Task: estimate the PBEsol on HSE06 geometries result for S_N in AlN (charge 0, spin 1/2, about Cs symmetry, nucleus: N with 4 Al at 1.85 to 1.90 Å, 3.29 Å from the atom with the most spin).
Answer: ¹⁴N isotropic hyperfine coupling constant 31.2 MHz, ¹⁴N dipolar HFCC A_dip (A∥ = A_iso + 2A_dip) 1.60 MHz, ¹⁴N NQCC -0.06 MHz and Voronoi spin population of the atom 0.050 electrons